First-principles data

bare Si<sub>0.5</sub>Ge<sub>0.5</sub>(100) in the p(2×2) buckled-dimer reconstruction, surface Ge atom (bonded to Si and Ge, and to Mo of the adsorbate; 0.5 Å below the adsorbate-free surface's top heavy atom) beside reacted MoO2Cl2 (split into ClMoO2 (on Ge and Si) and Cl (on Si)), coverage 0.82 per nm² / r2SCAN on r2SCAN+rVV10 geometries (remark: one random arrangement of the alloy; other products may be lower) / ground-state q<sub>Bader</sub>(Ge): -0.19 e / net Bader charge of the core-ionized germanium atom, core-hole charge included: -0.54 e
Cu<sub>2</sub>O(100) surface bearing 5.6 bridging OH groups per nm², representing the native oxide of copper, reaction O-H* + SiMe2(NMe2)2 → O-SiMe2(NMe2)* + HNMe2 (SiMe2(NMe2)2 = bis(dimethylamino)dimethylsilane), 1.43 nm² cell / optB88-vdW//r2SCAN+rVV10 (remark: not checked against measurements) / ΔE, separated reactants → adsorbed products: -1.66 eV / overall reaction energy, separated reactants to separated products: -1.17 eV / desorption energy of the gaseous by-product: 0.49 eV
product complex of the gas-phase reaction Hf(CH3O)(MeCp)2(CH3) + HOSiH2OSiH2OH → Hf(OSiH2OSiH2OH)(CH3O)(MeCp)(CH3) + MeCpH, singlet; second reactant: a molecular model of a pair of neighbouring silanols; surface modeled: silica; MeCpH: 1-methylcyclopentadiene / PBE0-D3(BJ)//ωB97X-D3(BJ) (remark: not checked against measurements) / H<sub>rel</sub> (298 K, separated reactants as zero): -74.4 kJ/mol
c-ZrO<sub>2</sub> (110) slab in vacuum (Fm-3m, 8 cation layers), bare / PBEsol on r2SCAN+rVV10 geometries (remark: not checked against measurements) / parent-crystal ΔE vs. bulk monoclinic (P21/c): 143.3 meV per cation
an isolated pair of neutral Xe and Ta atoms, lowest electronic state found, relative to the separate atoms / scalar-relativistic MP2 (remark: not checked against measurements; lacks spin-orbit coupling, which matters here) / pair interaction energy at an interatomic distance of 3.25 Å: 0.049 eV / pair interaction energy at an interatomic distance of 3.5 Å: -0.010 eV
monoclinic Ga<sub>2</sub>O<sub>3</sub>, point defect C<sub>i</sub>, charge 0, on the O site with 3 Ga at 1.84 to 1.94 Å, atom: O with 1 C at 1.26 Å and 1 Ga at 1.92 Å, 1.3 Å from the defect / r2SCAN ΔSCF (remark: such values missed their lab check) / O 1s XPS chemical shift vs. the equivalent site in the defect-free crystal: 1.59 eV / O 1s core-level binding energy shift relative to the average over O sites in the perfect crystal: 1.36 eV / initial-state term of ΔE<sub>B</sub>(O 1s) (defective minus perfect crystal, same site): 1.35 eV / core-hole screening component of the oxygen 1s XPS chemical shift vs. the same crystallographic site in the defect-free crystal: 0.24 eV
bare (010) surface of α-MoO<sub>3</sub>, ligand transfer O* + BF3 → O-BF2* + F*, which hands F to a top Mo atom (originally bonded to 6 O), 1.29 nm² cell / r2SCAN+rVV10 (remark: the slab may be too thin) / ΔZPE of adsorption before reaction: 0.02 eV
HfCl<sub>4</sub> on clean GaN(10-10), coverage 1.01 per nm², intact / r2SCAN+rVV10 / adsorption-induced deformation energy of the surface: 2.05 eV / adsorbate contribution to the deformation energy: 4.69 eV / interaction energy between the distorted adsorbate and distorted surface: -10.74 eV / nonlocal correlation contribution to the adsorption energy (dispersion): -0.69 eV / adsorption ΔZPE: 0.03 eV / top harmonic vibrational wavenumber of the adsorbate: 308 cm-1
perovskite (SrTiO<sub>3</sub>)_4 containing 1 substitutional Zr at Ti positions, (001) film clamped to the lattice of SrVO3, space group P4 / DFT (PBEsol) (remark: not checked against measurements; for one orientation of the dopants) / lowest optical phonon frequency ω(Γ) for the 20-atom cell with no LO-TO correction: 95 cm-1 / highest zone-centre optical phonon frequency in the 20-atom cell without LO-TO splitting: 845 cm-1
the gas-phase dissociative ionization e⁻ + CoH(CO)4 → Co(CO)4⁺ + H + 2 e⁻ / PBE0-D3(BJ)//ωB97X-D3(BJ) (remark: not checked against measurements; the double hybrid and the other functionals disagree; a ground state's spin is unsure) / thermodynamic threshold (T = 0 K): 9.85 eV
cubic InP (F-43m), in compression along [100], other stresses relaxed / DFT (r2SCAN) / σ<sub>true</sub> (compression positive) at compressive strain ε = 0.8%: 0.47 GPa / σ<sub>true</sub> (compression positive) at compressive strain ε = 2%: 1.16 GPa / σ<sub>true</sub> (compression positive) at compressive strain ε = 4%: 2.17 GPa / σ<sub>true</sub> (compression positive) at compressive strain ε = 6%: 3.09 GPa / σ<sub>true</sub> (compression positive) at compressive strain ε = 8%: 3.87 GPa / σ<sub>true</sub> (compression positive) at compressive strain ε = 10%: 4.55 GPa
diamond cubic Si (Fd-3m), point defect C<sub>Si</sub> / DFT (r2SCAN) (remark: may be far off, from a poor partition) / Bader charge of the C atom in charge state 0: -2.40 e